{"compound": "ZrGe", "space_group": "Pnma", "method": "r2SCAN meta-GGA", "min. mode Gruneisen parameter at Γ (wavenumbers over 50 cm⁻¹)": 1.20, "Grüneisen parameter γ of the highest Γ-point mode": 1.89, "frequency shift per unit pressure of the highest Gamma-point phonon [cm⁻¹ per GPa]": 3.69, "maximum phonon frequency ω_max at the Gamma point (no NAC) [cm⁻¹]": 255, "pressure coefficient of the highest-frequency Raman mode [cm⁻¹ per GPa]": 3.69, "bulk modulus from hydrostatic compression [GPa]": 131}
{"compound": "CaBeGe", "space_group": "#194", "method": "r2SCAN meta-GGA", "min. mode Gruneisen parameter at Γ (wavenumbers over 50 cm⁻¹)": 0.52, "maximum phonon frequency ω_max at the Gamma point (no NAC) [cm⁻¹]": 437, "bulk modulus from hydrostatic compression [GPa]": 62}
{"compound": "Sn2GeN4", "space_group": "Fd-3m", "method": "r2SCAN meta-GGA", "min. mode Gruneisen parameter at Γ (wavenumbers over 50 cm⁻¹)": 0.54, "Grüneisen parameter γ of the highest Γ-point mode": 1.81, "frequency shift per unit pressure of the highest Gamma-point phonon [cm⁻¹ per GPa]": 6.60, "maximum phonon frequency ω_max at the Gamma point (no NAC) [cm⁻¹]": 741, "pressure coefficient of the highest-frequency Raman mode [cm⁻¹ per GPa]": 6.60, "bulk modulus from hydrostatic compression [GPa]": 203}
{"compound": "theta-Ni2Si", "space_group": "P63/mmc", "method": "r2SCAN meta-GGA", "min. mode Gruneisen parameter at Γ (wavenumbers over 50 cm⁻¹)": -0.73, "Grüneisen parameter γ of the highest Γ-point mode": 1.62, "frequency shift per unit pressure of the highest Gamma-point phonon [cm⁻¹ per GPa]": 2.95, "maximum phonon frequency ω_max at the Gamma point (no NAC) [cm⁻¹]": 409, "pressure coefficient of the highest-frequency Raman mode [cm⁻¹ per GPa]": 2.95, "bulk modulus from hydrostatic compression [GPa]": 225}